Simulation summary

Task: estimate the HSE06 result for LaYIrPd (space group F-43m).
Answer: DOS within ~0.2 eV of EF 0.457 states/eV per atom and Fermi velocity averaged over the Fermi surface 7.076 10⁵ m/s

Q: What does HSE06 give for LaAuGe2 (space group R-3m)?
A: The DOS within ~0.2 eV of EF is 0.189 states/eV per atom, the Fermi velocity averaged over the Fermi surface is 5.991 10⁵ m/s, the VRH shear modulus G is 30.42 GPa, the Young's modulus (Voigt–Reuss–Hill average) is 81.91 GPa, the elastic tensor component C11 is 152.7 GPa and the elastic tensor component C12 is 70.04 GPa.

Q: What does vdW-DF-cx+U+SOC give for PrIrPt (space group Imma) (-1% axial strain in the [100] direction)?
A: The DOS within ~0.2 eV of EF is 0.620 states/eV per atom, the maximum local spin moment is 1.901 μ_B and the largest orbital moment magnitude on any atom is 1.093 μ_B.

Task: estimate the HSEsol result for ordered Ta0.75Nb0.25W (space group Pmm2).
Answer: DOS within ~0.2 eV of EF 0.709 states/eV per atom

Task: estimate the PBEsol result for Ca4Au2SbP (space group P2/m) (on the lattice of Ca4Au2AsP).
Answer: DOS within ~0.2 eV of EF 0.235 states/eV per atom

Q: What does r2SCAN give for Zr2Cd3 (space group P4/nmm) (remark: doubtful)?
A: The DOS within ~0.2 eV of EF is 0.663 states/eV per atom.

Task: estimate the LDA result for MgY2Co2 (space group Immm) (at p = 1.5 GPa).
Answer: DOS within ~0.2 eV of EF 0.592 states/eV per atom

Task: estimate the r2SCAN+SOC result for Y2BiO2 (space group I4/mmm) (+4.5% uniaxial deformation along [100], cell otherwise fixed).
Answer: DOS within ~0.2 eV of EF 0.137 states/eV per atom and uniaxial tensile stress (negative in compression) 5.383 GPa

Q: What does rMS-RPBEl give for Ru2C (space group Pnnm)?
A: The DOS within ~0.2 eV of EF is 0.965 states/eV per atom.

Task: estimate the rVV10 result for Hg5Cu (space group P4/mmm).
Answer: DOS within ~0.2 eV of EF 0.335 states/eV per atom

Task: estimate the HISS result for BaAg2Sn2 (space group I4/mmm).
Answer: DOS within ~0.2 eV of EF 0.330 states/eV per atom

Q: What does PBEsol give for Al3N2As (space group I-4m2) (with the lattice vectors of Al3N2P)?
A: The DOS within ~0.2 eV of EF is 0.106 states/eV per atom.

Q: What does r2SCAN+rVV10 give for Ba2CoSn (space group R3m)?
A: The DOS within ~0.2 eV of EF is 0.353 states/eV per atom, the Fermi velocity averaged over the Fermi surface is 2.511 10⁵ m/s, the spin polarization around the Fermi energy is 14.99 % and the maximum local spin moment is 1.886 μ_B.

Task: estimate the PBEsol result for InAl3N2As2 (space group P3m1) (at p = 5 GPa).
Answer: DOS within ~0.2 eV of EF 0.085 states/eV per atom

Task: estimate the PBEsol result for InAl2NAs2 (space group Cm).
Answer: DOS within ~0.2 eV of EF 0.087 states/eV per atom, VRH shear modulus G 40.26 GPa, Young's modulus (Voigt–Reuss–Hill average) 104.5 GPa, Poisson's ratio from the Hill-averaged bulk and shear moduli 0.298, Vickers hardness predicted by an empirical model 6.079 GPa and longitudinal wave velocity of the polycrystalline aggregate 5.404 km s⁻¹

Q: What does LDA give for HgTaPd (space group P4/nmm)?
A: The DOS within ~0.2 eV of EF is 0.433 states/eV per atom.

Task: estimate the r2SCAN result for ordered TiSi0.5Ge1.5 (space group Amm2) (with the lattice vectors of Mo2SiGe3).
Answer: DOS within ~0.2 eV of EF 0.749 states/eV per atom, ħω_p (directional average) 5.925 eV and direction-averaged resistivity scaling figure of merit (ρ0λ) 8.052 10⁻¹⁶ Ω m²

Task: estimate the HISS result for Ta5Rh2 (space group I4/mmm).
Answer: DOS within ~0.2 eV of EF 0.638 states/eV per atom

Q: What does LDA give for TaMnTe4 (space group P2/m)?
A: The DOS within ~0.2 eV of EF is 0.669 states/eV per atom, the spin polarization around the Fermi energy is 1.83 % and the maximum local spin moment is 3.244 μ_B.

Q: What does rev-vdW-DF2 give for Na2Cu2ZrTe4 (space group C2/m)?
A: The DOS within ~0.2 eV of EF is 0.144 states/eV per atom.

Task: estimate the PBEsol result for Ga3Pt2 (space group P-3m1).
Answer: DOS within ~0.2 eV of EF 0.236 states/eV per atom

Task: estimate the LAK result for Y6Al2O (space group Fm-3m).
Answer: DOS within ~0.2 eV of EF 0.953 states/eV per atom

Q: What does HSE06 give for MgV2Rh3 (space group P4/mmm) (on the lattice of MgTi2Rh3)?
A: The DOS within ~0.2 eV of EF is 0.472 states/eV per atom, the spin polarization around the Fermi energy is 80.33 % and the maximum local spin moment is 1.492 μ_B.

Q: What does r2SCAN give for ZrNbZn (space group I4mm) (remark: doubtful)?
A: The DOS within ~0.2 eV of EF is 0.960 states/eV per atom and the Fermi velocity averaged over the Fermi surface is 2.992 10⁵ m/s.